When ordered Ge1.5Si1.5N4 (#9) ((100) plane strained biaxially by -1%) is calculated with DFT-PBEsol, the energy relative to the unstrained cell is 2.937 meV/atom and the mean in-plane stress, positive in tension is -3.978 GPa.
We ran vdW-DF-cx on ordered W0.25Mo0.75S1.5Se0.5 (#25) (+1.2% shear, axes [100] and [001]) and found that its energy relative to the unstrained cell is 0.692 meV/atom and its shear stress is 1.009 GPa.
When cinnabar-type HgSe ((0001) plane strained biaxially by +0.75%) is calculated with PBE+D3(BJ), the energy relative to the unstrained cell is 0.343 meV/atom and the mean in-plane stress, positive in tension is 0.280 GPa.
We ran SevenNet-0 (machine-learned potential) on CaTl2Si2 (P4mm) (+0.5% biaxial strain in the (110) plane) and found that its energy relative to the unstrained cell is 0.251 meV/atom and its mean in-plane stress, positive in tension is 0.261 GPa.
We ran GFN1-xTB (tight binding) on Si5CGe4 (#119) ((001) plane strained biaxially by +2%) and found that its energy relative to the unstrained cell is 6.996 meV/atom and its mean in-plane stress, positive in tension is 2.773 GPa.
We ran SevenNet-l3i5 (machine-learned potential) on L12 TiZn3 (-1% uniaxial deformation along [110]) and found that its energy relative to the unstrained cell is 0.499 meV/atom and its uniaxial stress, positive in tension is -1.071 GPa.
When monoclinic LiBO2 ((001) plane strained biaxially by -1.5%) is calculated with PET-MAD-S 1.6 (machine-learned potential), the energy relative to the unstrained cell is 2.088 meV/atom and the mean in-plane stress, positive in tension is -2.199 GPa.
When Mg10TlIn (C2) (-3.6% biaxial strain in the (001) plane) is calculated with DFT-PBE (remark: doubtful), the energy relative to the unstrained cell is 11.23 meV/atom.
When FeCoSi4 (#166) ((0001) plane strained biaxially by -1.2%) is calculated with DFT-PBEsol (remark: doubtful), the energy relative to the unstrained cell is 2.824 meV/atom.
We ran MACE-MPA-0+D3(BJ) (machine-learned potential) on HfSSe (#156) (-1.5% uniaxial deformation along [0001]) and found that its energy relative to the unstrained cell is 0.733 meV/atom and its uniaxial stress, positive in tension is -0.739 GPa.
We ran CHGNet 0.3.0 (machine-learned potential) on AlBNAs (#160) ((0001) plane strained biaxially by -1.5%) and found that its energy relative to the unstrained cell is 2.565 meV/atom and its mean in-plane stress, positive in tension is -2.194 GPa.
We ran PET-OMAD-S (machine-learned potential) on IrPtSi2 (#31) (-0.5% uniaxial deformation along [100]) and found that its energy relative to the unstrained cell is 0.144 meV/atom and its uniaxial stress, positive in tension is -0.638 GPa.
When B2 AgF ((001) plane strained biaxially by +2%) is calculated with PET-OMat-S (machine-learned potential), the energy relative to the unstrained cell is 3.574 meV/atom and the mean in-plane stress, positive in tension is 2.113 GPa.
We ran PET-OMAD-S (machine-learned potential) on Ti3Mo3Co7 (#160) ((11-20) biaxial strain, ε∥ = +1.5%, ε⊥ = 0) and found that its energy relative to the unstrained cell is 8.582 meV/atom and its mean in-plane stress, positive in tension is 7.243 GPa.
We ran DFT-PBE on SnZrGe2Si2N8 (#6) ((010) plane strained biaxially by -3%) and found that its energy relative to the unstrained cell is 22.16 meV/atom and its mean in-plane stress, positive in tension is -8.770 GPa.
When orthorhombic tridymite (SiO2) (#20) ((001) plane strained biaxially by +2%) is calculated with non-SCC DFTB (tight binding), the energy relative to the unstrained cell is 2.657 meV/atom and the mean in-plane stress, positive in tension is 1.530 GPa.